crystal; space group; case; theory; result
Th2N2Se; P-3m1; -; HSE06; calculated VBM–CBM gap 2.35 eV
Ge₂Se₃; P3̄1m, #162; -; optB86b-vdW; "mass density 4.60 g/cm³; energy relative to the most stable decomposition products 37 meV per atom"
triclinic NiV₂O₆; -; -; r²SCAN+DMFT at 600 K with no U on the anions; "optical absorption edge of the insulator at α = 5 μm⁻¹ from dynamical mean-field theory 2.6 eV; solar absorptance α_s of the 200 nm insulating film (DMFT) 17 %; α(633 nm) from DMFT 0.0 per μm; R(633 nm) from DMFT 20 %; energy gap of the paramagnetic state in the DFT+DMFT calculation of optical properties 2.3 eV"
ordered Mg₀.₂₅Cd₀.₇₅Se; I4̄2m, #121; carriers: holes; a model fitted to full electron-phonon transport (PBEsol, on bands fitted to HSE06's, with spin-orbit coupling); p-type PF_max (averaged over directions, model fitted to full electron-phonon matrix elements) 8.9 μW/(cm K²)